According to r2SCAN+SOC, Cu$_{2}$GeTe$_{3}$ in Cm, #8 has a density of states within about 0.4 eV of the Fermi level of 0.192 states/eV per atom.
According to PET-OMat-S (machine-learned potential), a neutral Pd vacancy (12-fold site) in Pd5HgP in P4/mmm (28-atom cell, from the pure elements) has a formation energy of 0.8 eV.
According to r²SCAN, Y substituting for Sr in Sr2ScBiO6 in P21/c (1 in 8) has a substitution energy of -1.3 eV.
At the GGA-PBEsol level, a neutral H interstitial defect in La$_{2}$CoNiN in P4/mmm, #123 (30-atom cell, μ$_{i}$ = μ$_{i}$(pure element)) (remark: doubtful: the cells may differ in a second way, such as a distortion that only some of them made, so their differences needn't come from the stated change) shows a formation energy of -0.6 eV.
At the r²SCAN level, substitutional Mn on the Co site (site 1 of 2) in Ru$_{7}$Co$_{3}$ in P-6m2, #187 (dopant: Mn, 16.7%) (remark: doubtful) shows a net spin moment of the cell of 11 μB.
At the GGA-PBEsol level, substitutional Cu on the Zn site (site 2 of 3) in Ca$_{2}$Pt$_{3}$PdZn$_{4}$ in C222, #21 (1 of 12 replaced) (remark: doubtful: it relaxed to a cell whose proportions differ from the given one's by over 8%) shows a substitution energy of 0.6 eV.
At the GGA-PBEsol level, a neutral Co-on-Mn antisite defect (site 2 of 2) in Mn$_{6}$IrCo in P-6m2, #187 (24-atom cell, μ$_{i}$ = μ$_{i}$(pure element)) shows a formation energy of 0.0 eV.
According to HSE, the (10-10) surface of Mg2Au4CuSn in R-3m (5.3 Å film) has a calculated band gap of 0.0 eV.